Simulation summary

Task: estimate the DFT (r2SCAN) result for an In atom (bonded to 5 O; to 6 O without the defect; 2.57 Å from the defect) at an O vacancy (charge 0; the missing O was bonded to 2 In, 1 Ga and 1 Zn; nearest metals Zn at 1.8 Å, Ga at 1.9 Å, In at 2.6 Å, In at 2.6 Å and Ga at 3.3 Å) in amorphous InGaZnO4 of low density (4.75 g/cm³) (remark: not checked against measurements; a learned potential made the glass; with the core hole its sign may differ).
Answer: initial-state indium 1s core-electron binding energy minus its mean value in the film without defects 0.17 eV and initial-state In 1s core-level shift (CLS) from the same atom's binding energy in the pristine structure 0.38 eV